Al3Cu2Ru [#123]; PET-OMat-S (machine-learned potential); G_VRH 72.46 GPa; Young's modulus E in the Hill approximation 185.2 GPa; stiffness matrix element C11 212.1 GPa; stiffness matrix element C12 110.3 GPa; stiffness matrix element C13 102.6 GPa; stiffness matrix element C33 196.6 GPa
chalcopyrite zinc germanium nitride; MACE-MPA-0 (machine-learned potential); G_VRH 94.04 GPa; Young's modulus E in the Hill approximation 237.9 GPa; stiffness matrix element C11 242.2 GPa; stiffness matrix element C12 133.6 GPa; stiffness matrix element C13 134.5 GPa; stiffness matrix element C33 230.8 GPa
Ta2Y2C3 [#12]; SevenNet-0 (machine-learned potential); G_VRH 58.18 GPa; Young's modulus E in the Hill approximation 152.3 GPa; Poisson's ratio (Voigt–Reuss–Hill average) 0.309; vL (polycrystal) 4.950 km s⁻¹; polycrystalline transverse sound velocity 2.602 km s⁻¹; Debye temperature (elastic) 344.5 K
CdHgZn2Te2Se2 [Pm]; PBEsol; G_VRH 17.65 GPa; Young's modulus E in the Hill approximation 47.35 GPa; highest Gamma-point phonon wavenumber of the calculated cell 202.0 1/cm; enthalpy of mixing ΔH_mix from the Pm end members CdHgZn2Te4 and CdHgZn2Se4 11.14 meV atom⁻¹; Poisson's ratio (Voigt–Reuss–Hill average) 0.342; vL (polycrystal) 3.407 km s⁻¹
ZnCo3 [#123]; PET-OMat-S (machine-learned potential); G_VRH 70.01 GPa; Young's modulus E in the Hill approximation 182.9 GPa; stiffness matrix element C11 267.2 GPa; stiffness matrix element C12 69.39 GPa; stiffness matrix element C13 141.6 GPa; stiffness matrix element C33 180.0 GPa
Ti2PtAl3 [P63/mmc]; PET-OMat-S (machine-learned potential); G_VRH 84.92 GPa; Young's modulus E in the Hill approximation 210.7 GPa; stiffness matrix element C11 235.9 GPa; stiffness matrix element C12 64.78 GPa; stiffness matrix element C13 89.24 GPa; stiffness matrix element C33 266.6 GPa
Pt3BaAs [#63]; MACE-MPA-0 (machine-learned potential); G_VRH 31.67 GPa; Young's modulus E in the Hill approximation 86.85 GPa; Poisson's ratio (Voigt–Reuss–Hill average) 0.371; vL (polycrystal) 3.488 km s⁻¹; polycrystalline transverse sound velocity 1.579 km s⁻¹; Debye temperature (elastic) 192.6 K
Si5C3 [#121]; r2SCAN; G_VRH 143.3 GPa; Young's modulus E in the Hill approximation 336.9 GPa; stiffness matrix element C11 315.5 GPa; stiffness matrix element C12 102.2 GPa; stiffness matrix element C13 105.0 GPa; stiffness matrix element C33 301.8 GPa
FeKAs [#129]; MACE-MPA-0 (machine-learned potential); G_VRH 8.85 GPa; Young's modulus E in the Hill approximation 22.88 GPa; stiffness matrix element C11 56.30 GPa; stiffness matrix element C12 13.64 GPa; stiffness matrix element C13 7.82 GPa; stiffness matrix element C33 18.65 GPa
Sr4Ni4SbAs3N2 [P1]; MACE-MPA-0 (machine-learned potential); G_VRH 19.98 GPa; Young's modulus E in the Hill approximation 52.79 GPa; highest Gamma-point phonon wavenumber of the calculated cell 660.5 1/cm; enthalpy of mixing ΔH_mix from the C2/m end members Sr2Ni2As2N and Sr2Ni2Sb2N 9.934 meV atom⁻¹; Poisson's ratio (Voigt–Reuss–Hill average) 0.321; vL (polycrystal) 3.638 km s⁻¹
Y3LuN2Bi2 [#74]; MACE-MPA-0 (machine-learned potential); G_VRH 31.85 GPa; Young's modulus E in the Hill approximation 83.27 GPa; highest Gamma-point phonon wavenumber of the calculated cell 504.9 1/cm; enthalpy of mixing ΔH_mix from the P4/nmm end members Y2NBi and Lu2NBi 18.29 meV atom⁻¹; Poisson's ratio (Voigt–Reuss–Hill average) 0.307; vL (polycrystal) 3.784 km s⁻¹
CaBaP2 [#187]; r2SCAN; G_VRH 28.16 GPa; Young's modulus E in the Hill approximation 70.36 GPa; stiffness matrix element C11 85.82 GPa; stiffness matrix element C12 36.77 GPa; stiffness matrix element C13 21.74 GPa; stiffness matrix element C33 89.67 GPa
Pt2Pd2Sn [C2/m]; PET-OMat-S (machine-learned potential); G_VRH 29.77 GPa; Young's modulus E in the Hill approximation 84.54 GPa; Poisson's ratio (Voigt–Reuss–Hill average) 0.420; vL (polycrystal) 3.831 km s⁻¹; polycrystalline transverse sound velocity 1.425 km s⁻¹; Debye temperature (elastic) 189.7 K
Ca2MgO3 [P-3m1]; MACE-MPA-0 (machine-learned potential); G_VRH 75.30 GPa; Young's modulus E in the Hill approximation 185.4 GPa; stiffness matrix element C11 209.7 GPa; stiffness matrix element C12 73.32 GPa; stiffness matrix element C13 55.81 GPa; stiffness matrix element C33 244.5 GPa
Al2SbP [P-4m2]; optB88-vdW; G_VRH 36.54 GPa; Young's modulus E in the Hill approximation 91.63 GPa; enthalpy of mixing ΔH_mix from the F-43m end members AlP and AlSb 73.97 meV atom⁻¹; Poisson's ratio (Voigt–Reuss–Hill average) 0.254; vL (polycrystal) 5.749 km s⁻¹; polycrystalline transverse sound velocity 3.301 km s⁻¹
Ti2Ta2CoRu3Al8 [Fmm2]; PET-OMat-S (machine-learned potential); G_VRH 62.78 GPa; Young's modulus E in the Hill approximation 160.7 GPa; highest Gamma-point phonon wavenumber of the calculated cell 344.4 1/cm; enthalpy of mixing ΔH_mix from the P4mm end members TiTaCo2Al4 and TiTaRu2Al4 3.110 meV atom⁻¹; Poisson's ratio (Voigt–Reuss–Hill average) 0.280; vL (polycrystal) 5.458 km s⁻¹
Hg3SSe2 [#9]; Stillinger-Weber (force field); G_VRH 20.43 GPa; Young's modulus E in the Hill approximation 54.72 GPa; Poisson's ratio (Voigt–Reuss–Hill average) 0.339; vL (polycrystal) 3.221 km s⁻¹; polycrystalline transverse sound velocity 1.589 km s⁻¹; Debye temperature (elastic) 176.9 K
Be2Ge2PAs3 [#5]; MACE-MPA-0+D3(BJ) (machine-learned potential); G_VRH 44.30 GPa; Young's modulus E in the Hill approximation 114.3 GPa; Poisson's ratio (Voigt–Reuss–Hill average) 0.290; vL (polycrystal) 5.702 km s⁻¹; polycrystalline transverse sound velocity 3.102 km s⁻¹; Debye temperature (elastic) 386.8 K
AcHO2 [#4]; SevenNet-l3i5 (machine-learned potential) (remark: doubtful); G_VRH 34.33 GPa; Young's modulus E in the Hill approximation 87.98 GPa; Poisson's ratio (Voigt–Reuss–Hill average) 0.281; vL (polycrystal) 3.935 km s⁻¹; polycrystalline transverse sound velocity 2.171 km s⁻¹; Debye temperature (elastic) 293.2 K
Sc2ZrNiCu2Al2Ga [Amm2]; PBEsol (remark: doubtful); G_VRH 57.36 GPa; Young's modulus E in the Hill approximation 148.5 GPa; Poisson's ratio (Voigt–Reuss–Hill average) 0.294; vL (polycrystal) 5.867 km s⁻¹; polycrystalline transverse sound velocity 3.167 km s⁻¹; Debye temperature (elastic) 419.2 K
W3HfC4 [#12]; MACE-MPA-0 (machine-learned potential); G_VRH 138.7 GPa; Young's modulus E in the Hill approximation 357.1 GPa; Poisson's ratio (Voigt–Reuss–Hill average) 0.287; vL (polycrystal) 5.592 km s⁻¹; polycrystalline transverse sound velocity 3.057 km s⁻¹; Debye temperature (elastic) 458.0 K
Ga2Mn2Cu2Se5S [#1]; PET-OMat-S (machine-learned potential) (remark: not the ground state); G_VRH 21.66 GPa; Young's modulus E in the Hill approximation 57.89 GPa; highest Gamma-point phonon wavenumber of the calculated cell 321.7 1/cm; enthalpy of mixing ΔH_mix from the Cm end members CuMnGaS3 and CuMnGaSe3 -0.173 meV atom⁻¹; Poisson's ratio (Voigt–Reuss–Hill average) 0.336; vL (polycrystal) 4.245 km s⁻¹
CdZnCa2As2 [#10]; MACE-MPA-0 (machine-learned potential); G_VRH 18.90 GPa; Young's modulus E in the Hill approximation 49.68 GPa; highest Gamma-point phonon wavenumber of the calculated cell 192.2 1/cm; Poisson's ratio (Voigt–Reuss–Hill average) 0.314; vL (polycrystal) 3.924 km s⁻¹; polycrystalline transverse sound velocity 2.042 km s⁻¹
In2TlRbI2Cl2 [#10]; PBEsol; G_VRH 6.17 GPa; Young's modulus E in the Hill approximation 16.56 GPa; highest Gamma-point phonon wavenumber of the calculated cell 105.5 1/cm; Poisson's ratio (Voigt–Reuss–Hill average) 0.342; vL (polycrystal) 2.365 km s⁻¹; polycrystalline transverse sound velocity 1.160 km s⁻¹